Simulation summary

wurtzite AlN with Mg on 25% of the cation sites and Si on 25% of the cation sites, stress-free, one quasi-random Al24Mg12Si12N48 cell by r2SCAN meta-GGA -> open-circuit LA velocity along c, v$_L$^D 10.62 km s⁻¹
the product complex of the gas-phase ligand exchange RhCl3 + AlH(CH3)2 → RhHCl2 + Al(CH3)2Cl, singlet by ωB97X-D3(BJ) -> distance between the Al and Cl atoms that become bonded in the reaction 2.14 Å, Al-Cl MBO (bond formed on reaction) 0.95
removal of one hydrogen atom from an isolated TiH$_3$ molecule to leave TiH$_2$ by r2SCAN-D4//ωB97X-D3(BJ) (remark: not checked against measurements) -> BDE at 0 K 2.53 eV
one Zr atom on free-standing monolayer h-BN with a six-atom hole (one ring) by HSE06+rVV10 on r2SCAN+rVV10 geometries (remark: the same calculation in r2SCAN+rVV10 missed its lab check) -> adsorption energy at the most stable site, relative to the isolated atom (positive = bound) 8.23 eV, energy change from an adatom on the pristine sheet to the most stable site -7.12 eV
a-WO$_3$ with 4.1 OH/nm² (W native oxide model), reaction O-H* + Hf(NMe2)4 → O-Hf(NMe2)3* + HNMe2 (Hf(NMe2)4 = tetrakis(dimethylamido)hafnium) at a full inhibitor layer of trimethoxy(propyl)silane (bound by Si(nPr)(OMe)3 + H* → SiC5H13O2* + CH4O; 2.0 per nm²), less one molecule per cell,, lateral cell area: 1.46 nm² by HSE06-D3(BJ)//r2SCAN+rVV10 (remark: not checked against measurements; one patch of a glass that a learned potential made) -> final-state energy with products adsorbed, relative to reactants at infinite separation -2.29 eV, reaction energy from the separated reactants to the separated products -1.74 eV
neutral Ba atom interacting with a neutral Pb atom in vacuum, Φ = V/V$_C$, with V$_C$ the bare-nucleus Coulomb repulsion, lowest electronic state found by scalar-relativistic r2SCAN (remark: not checked against measurements; lacks spin-orbit coupling, which matters here) -> screening function at an interatomic distance of 2 Å 0.000255, screening function at an interatomic distance of 2.2 Å 0.000110, screening function at an interatomic distance of 2.4 Å 3.13e-05, screening function at an interatomic distance of 2.6 Å -1.96e-05, screening function at an interatomic distance of 2.8 Å -4.98e-05
amorphous indium gallium zinc oxide with an atomic ratio of In:Ga:Zn = 5:1:6, O atom (bonded to 4 Zn at 1.98 to 2.12 Å), defect-free, melt-quenched sample 3 by r2SCAN with semicore states (remark: such values missed their lab check; a learned potential made the glass) -> C_Q (e²qQ/h) of ¹⁷O 3.67 MHz
cubic diamond (C), O interstitial, charge state q = 0 by DFT (PBEsol) (remark: from a small supercell, whose images affect the defect strongly) -> oxygen–carbon distance for the 2 closest carbon neighbors 1.27 Å, stretching force constant between oxygen and each of its 2 nearest carbon atoms 56.4 eV/Å², d(O–C) for the 3rd–4th nearest C atoms 1.87 Å, spring constant for stretching between oxygen and the 3rd to 4th closest carbon atoms 13.3 eV/Å²
cerium-doped ZrO$_2$ in the polar Pca2_1 phase, Ce on 6.25% of cation sites, (111) film, equibiaxial strain +2%, one SQS realization, cell contents Zr$_{30}$Ce$_2$O$_{64}$ by DFT (PBEsol) (remark: not checked against measurements) -> unit-cell parameter a 5.318 Å, b lattice parameter 5.121 Å, c lattice parameter 5.131 Å
amorphous SiO$_2$ with 4.1 OH groups per square nanometer, reaction O-SiHMe(OEt)* + H2O → O-SiHMe(OH)* + EtOH (co-reactant's ligand exchange; following O-H* + SiHMe(OEt)2 → O-SiHMe(OEt)* + EtOH; the grafted Si is bonded to one O of the surface), 1.45 nm² slab cell by r2SCAN+rVV10 (remark: one patch of a glass that a learned potential made) -> lower bound on the imaginary frequency of the transition state 332 cm⁻¹
gas-phase ion-pair formation e⁻ + Rh(Me-amd)(C2H4)2 → Rh(C2H4)2⁺ + Me-amd⁻ + e⁻, Me-amd: N,N'-dimethylacetamidinato by ωB97M-V//ωB97X-D3(BJ) (remark: not checked against measurements; a ground state's spin is unsure) -> thermodynamic threshold energy at 0 K 8.42 eV
[Ta(H$_3$SiO$_4$)(OH)$_4$(H$_2$O)](aq), octahedral, singlet, ligand bound by 1 O, protonated at O ×3; ligand, in any protonation state: silicate by B3LYP-D4/C-PCM with 12 explicit outer waters -> average distance between Ta and the ligand's coordinating O 1.951 Å, mean Ta–OH bond distance 1.965 Å, mean Ta–O(aqua) distance 2.294 Å, count of donated hydrogen bonds to outer-sphere water 8, n$_{HB}$ accepted from outer-shell waters 6
gas-phase reaction InBr3(C2H4) → InBr3 + C2H4 by a collision-limit estimate on r2SCAN-D4//PBE0-D3(BJ) (remark: not checked against measurements) -> log10 of the upper-bound first-order rate constant (s⁻¹) in the high-pressure limit at 200 °C 11.4, log10 of the upper-bound first-order rate constant (s⁻¹) in the high-pressure limit at 300 °C 12.3, log10 of the upper-bound first-order rate constant (s⁻¹) in the high-pressure limit at 400 °C 13.0
clean Si(001)-2×1, reaction GeH3SiH3(g) → GeH2SiH3* + H* (dissociative adsorption) at the two atoms of one dimer (bare Si and bare Si), 2.36 nm² cell by rev-vdW-DF2//r2SCAN+rVV10 (remark: r2SCAN+rVV10 missed its lab check on barriers) -> energy barrier relative to the adsorbed reactants 0.31 eV, E$_{TS}$ relative to the separated reactants -0.41 eV, activation energy of the backward reaction 2.08 eV, overall reaction barrier, taken as the largest uphill energy difference from any earlier to any later state 0.31 eV
Ti-site co-substituted α-PbO$_2$-type TiO$_2$ (1 La + 1 Ta, 16-f.u. cell), stress-free P1 structure, lowest-energy arrangement identified by r2SCAN+rVV10 (remark: not checked against measurements; the α-PbO2-type cell is partly reconstructed; the α-PbO2-type cell's phonons weren't tested) -> lattice constant along the shortest axis 4.611 Å, intermediate lattice parameter 4.959 Å, lattice constant along the longest crystallographic axis 5.522 Å, V/f.u. 31.56 Å^3, maximum displacement d$_{max}$ from ideal sites 0.77 Å
B-doped layered hexagonal AlN (8.33% of cation sites, layers held flat), -3% biaxial strain relative to the wurtzite phase's (0001) plane, one Al$_{44}$B$_4$N$_{48}$ SQS cell by HSE06 on r2SCAN+rVV10 geometries (remark: this method missed its lab check) -> calculated bandgap (counting any defect levels) 5.0 eV
argutite (GeO$_2$), Mo substituting for Ge, chemical potentials referenced to the elemental phases by HSE06 hybrid DFT (remark: a hybrid suits this metal reservoir poorly; not checked against measurements) -> E$_{form}$ (E$_F$ at midgap) -0.52 eV, favoured charge state with the Fermi energy at the middle of the band gap 1 e, defect formation energy at the valence band maximum (q = +2) -3.16 eV, defect formation energy at the valence band maximum (q = +1) -2.42 eV, defect formation energy at the valence band maximum (q = 0) 0.04 eV, defect formation energy at the valence band maximum (q = -1) 3.74 eV
O2 adsorbed on bare rutile SnO2(110), coverage 0.78 per nm², intact by r2SCAN+rVV10 -> Bader charge on the adsorbate (net, positive for electron loss) 0.00 e, change in vacuum level on adsorption -0.23 eV, magnitude of the net Hirshfeld spin moment on the adsorbate 1.92 μ_B
surface-fluorinated α-Al$_2$O$_3$(0001), 15.3 F nm⁻², reaction Al(C2H5)2* + F* + C2H6(g) → Al(C2H5)3* + HF(g) at a top Al atom (originally bonded to 3 O and 3 F), lateral cell area of 1.37 nm² by r2SCAN+rVV10 (remark: not checked against measurements) -> energy of reaction for ligand uptake 3.32 eV
reaction Ir(acac)(CO)2* + H* → Ir(CO)2* + Hacac* on Si-terminated IrSi(011) (axes b < a < c), Hacac: acetylacetone (enol), acac: acetylacetonate by r2SCAN+rVV10//rev-vdW-DF2 (remark: the same calculation in rev-vdW-DF2 missed its lab check; only an estimate, as no saddle converged) -> ΔE‡ from the separately adsorbed reactants 1.52 eV
AlCpI2 adsorbed on Al/Sc-terminated Al3Sc(111) by detailed balance with unit sticking on r2SCAN+rVV10//rev-vdW-DF2 (remark: the same calculation in rev-vdW-DF2 missed its lab check on binding energies) -> log10 of the desorption rate constant in s⁻¹ at 200 °C -7.3, log10 of the desorption rate constant in s⁻¹ at 300 °C -3.1, log10 of the desorption rate constant in s⁻¹ at 400 °C -0.1
ferroelectric Pca2_1 Hf$_{0.5}$Zr$_{0.5}$O$_2$(111) film sandwiched between Ru(0001) electrodes under short-circuit conditions, 6 cation planes thick, ordered alloy, hcp Ru strained to fit the film, abrupt single-domain model, polarization counted from cubic fluorite, with W in place of all the outermost cations and 1 O added for each outermost cation at its top interface by PBEsol on r2SCAN+rVV10 geometries (remark: not checked against measurements) -> difference in average electron barrier height of the two interfaces (polarization up minus down) -0.25 eV, E$_{up}$ − E$_{down}$ per unit area -0.34 J/m2
amorphous HfO2 on amorphous InGa3Zn2O8, Ga atom (bonded to 3 O at 1.82 to 1.84 Å and 1 N at 1.86 Å; bonded to the added N; 6.8 Å into the amorphous InGa3Zn2O8 from the interface) at an O vacancy with added N (charge -1; 6.2 Å into the amorphous InGa3Zn2O8 from the interface) in a stack by PBEsol ΔSCF on HSE06 geometries (remark: atoms' shifts narrowly missed their lab check; one small model of the interface; includes a wider rearrangement of the stack) -> Ga 2p core-level shift relative to the same atom in the defect-free structure -0.75 eV, Ga 2p initial-state shift referenced to the same atom without the defect -0.55 eV, final-state contribution to the Ga 2p core-level shift relative to the same atom without the defect -0.20 eV
orthorhombic Pca2_1 HfO$_2$ with Y and Ge on 12.5% and 6.25% of the cation sites and compensating V_O on 3.12% of the O sites, fully relaxed, one Hf$_{26}$Y$_4$Ge$_2$O$_{62}$ SQS, lowest unconstrained polarization switching pathway found for 32 f.u. by HSE06 on r2SCAN+rVV10 geometries -> calculated bandgap (at the transition state) 5.2 eV